Sr2TaN3 [Cmc21], W on Ta's site by r2SCAN with HSE06 band edges (remark: further charges may be stable) -> unpaired-electron count n$_{unp}$ at a net charge of +1 0.00, unpaired-electron count n$_{unp}$ at a net charge of 0 1
Cd$_{2}$GeSiAs$_{4}$ [#82], germanium monovacancy ($\mathrm{V_{Ge}}$) by r2SCAN+rVV10 with HSE06 band edges (remark: further charges may be stable) -> unpaired-electron count n$_{unp}$ at a net charge of +2 0.00, unpaired-electron count n$_{unp}$ at a net charge of 0 0.00, unpaired-electron count n$_{unp}$ at a net charge of -3 1
Ga2TeSe2 [I41md], Ga vacancy by r2SCAN+rVV10 with HSE06 band edges -> unpaired-electron count n$_{unp}$ at a net charge of +1 0.00, unpaired-electron count n$_{unp}$ at a net charge of 0 1, unpaired-electron count n$_{unp}$ at a net charge of -1 0.00, unpaired-electron count n$_{unp}$ at a net charge of -2 1, unpaired-electron count n$_{unp}$ at a net charge of -3 0.00
GaPoBr [#14], nickel substitutional on gallium ($\mathrm{Ni_{Ga}}$) by r2SCAN+rVV10 with HSE06 band edges (remark: further charges may be stable) -> unpaired-electron count n$_{unp}$ at a net charge of -1 2, unpaired-electron count n$_{unp}$ at a net charge of -2 1
Ag2CdSiSe3S [Cm], Se vacancy, site 2a at 0.67 0 0.24 by r2SCAN+rVV10 with HSE06 band edges -> unpaired-electron count n$_{unp}$ at a net charge of +2 0.00, unpaired-electron count n$_{unp}$ at a net charge of 0 0.00, unpaired-electron count n$_{unp}$ at a net charge of -1 1, unpaired-electron count n$_{unp}$ at a net charge of -2 0.00
BaZr4(PO4)6 [R-3], interstitial Ba by r2SCAN with HSE06 band edges (remark: further charges may be stable) -> unpaired-electron count n$_{unp}$ at a net charge of +2 0.00, unpaired-electron count n$_{unp}$ at a net charge of +1 1
alpha-SrSiO$_{3}$ [#15], strontium monovacancy ($\mathrm{V_{Sr}}$), site 4c at 0.25 0.25 0 by r2SCAN with HSE06 band edges (remark: further charges may be stable) -> unpaired-electron count n$_{unp}$ at a net charge of -1 1, unpaired-electron count n$_{unp}$ at a net charge of -2 0.00
Li$_{8}$Ta$_{2}$O$_{9}$ [#2], oxygen monovacancy ($\mathrm{V_{O}}$), site 2i at 0.42 0.36 0.06 by r2SCAN with HSE06 band edges -> unpaired-electron count n$_{unp}$ at a net charge of +2 0.00, unpaired-electron count n$_{unp}$ at a net charge of +1 1, unpaired-electron count n$_{unp}$ at a net charge of 0 0.00, unpaired-electron count n$_{unp}$ at a net charge of -1 1
orthorhombic BaSiO$_{3}$, silicon monovacancy ($\mathrm{V_{Si}}$) by r2SCAN with HSE06 band edges -> unpaired-electron count n$_{unp}$ at a net charge of +2 2, unpaired-electron count n$_{unp}$ at a net charge of +1 1, unpaired-electron count n$_{unp}$ at a net charge of 0 2, unpaired-electron count n$_{unp}$ at a net charge of -1 1, unpaired-electron count n$_{unp}$ at a net charge of -2 0.00, unpaired-electron count n$_{unp}$ at a net charge of -4 0.00
orthorhombic MgGeN$_{2}$ [#33], lithium substitutional on magnesium ($\mathrm{Li_{Mg}}$) by r2SCAN with HSE06 band edges (remark: further charges may be stable) -> unpaired-electron count n$_{unp}$ at a net charge of 0 1, unpaired-electron count n$_{unp}$ at a net charge of -1 0.00
Al$_{4}$GeO$_{8}$ [#12], gallium substitutional on germanium ($\mathrm{Ga_{Ge}}$) by r2SCAN with HSE06 band edges (remark: further charges may be stable) -> unpaired-electron count n$_{unp}$ at a net charge of 0 1, unpaired-electron count n$_{unp}$ at a net charge of -1 0.00
RbAgSe$_{4}$ [#19], bromine substitutional on selenium ($\mathrm{Br_{Se}}$), site 4a at 0.19 0.86 0.1 by r2SCAN+rVV10 with HSE06 band edges -> unpaired-electron count n$_{unp}$ at a net charge of +1 0.00, unpaired-electron count n$_{unp}$ at a net charge of 0 1, unpaired-electron count n$_{unp}$ at a net charge of -1 0.00
cubic SrTiO3 [Pm-3m], W on Sr's site by r2SCAN with HSE06 band edges (remark: further charges may be stable; The perfect crystal gains by a distortion that a defect or a carrier set off in another calculation, so it is probably unstable at 0 K, and these numbers are for the undistorted form) -> unpaired-electron count n$_{unp}$ at a net charge of +4 0.00, unpaired-electron count n$_{unp}$ at a net charge of +3 1, unpaired-electron count n$_{unp}$ at a net charge of +2 2
SrGa2O4 [P21], V on Ga's site, site 2a at 0.22 0.67 0.72 by r2SCAN with HSE06 band edges (remark: further charges may be stable) -> unpaired-electron count n$_{unp}$ at a net charge of +2 0.00, unpaired-electron count n$_{unp}$ at a net charge of +1 1, unpaired-electron count n$_{unp}$ at a net charge of 0 2
SrY2Si3O10 [P-1], Si vacancy, site 2i at 0.17 0.23 0.04 by r2SCAN with HSE06 band edges (remark: further charges may be stable) -> unpaired-electron count n$_{unp}$ at a net charge of +3 1, unpaired-electron count n$_{unp}$ at a net charge of +2 0.00, unpaired-electron count n$_{unp}$ at a net charge of +1 1, unpaired-electron count n$_{unp}$ at a net charge of 0 0.00, unpaired-electron count n$_{unp}$ at a net charge of -2 0.00, unpaired-electron count n$_{unp}$ at a net charge of -4 0.00
m-HfO$_{2}$, carbon substitutional on hafnium ($\mathrm{C_{Hf}}$) by r2SCAN with HSE06 band edges -> unpaired-electron count n$_{unp}$ at a net charge of +3 1, unpaired-electron count n$_{unp}$ at a net charge of +2 0.00, unpaired-electron count n$_{unp}$ at a net charge of +1 1, unpaired-electron count n$_{unp}$ at a net charge of 0 0.00, unpaired-electron count n$_{unp}$ at a net charge of -2 0.00, unpaired-electron count n$_{unp}$ at a net charge of -4 0.00